RbK3Te2Br8I4 (Pm) | DFT-HSE06 | energy of mixing from K2TeBr4I2 and Rb2TeBr4I2 in the C2/m structure 0.827 meV/atom